Computed values

Calculations on Zn at the Σ3 (112)[1-10] symmetric tilt grain boundary (coherent twin) in bcc W (substitutional at W site, 2.71 solute atoms/nm²) with LAK + Landauer transport (remark: the same calculation in r2SCAN missed its lab check on pure metals' clean boundaries; the functionals differ widely on the added resistance; may not be converged) yield an increase in resistance-area product over the clean boundary of 0.65 fΩ m², a RA product of 1.76 fΩ m², a R̄ of 56.3 % and an areal Landauer conductance of 0.3200 ×10¹⁵ S/m².
Calculations on Ru at the Σ3(112)[1-10] symmetric tilt GB in fcc Ir (substitutional at Ir site, 2.76 solute atoms/nm²) with PBEsol + SOC + Landauer transport (remark: the same calculation in r2SCAN missed its lab check on pure metals' clean boundaries; the solute hardly binds there; the solute's site lies off the boundary plane; may not be converged) yield an increase in resistance-area product over the clean boundary of 0.026 fΩ m², a RA product of 0.628 fΩ m², a R̄ of 54.4 % and an areal Landauer conductance of 0.8661 ×10¹⁵ S/m².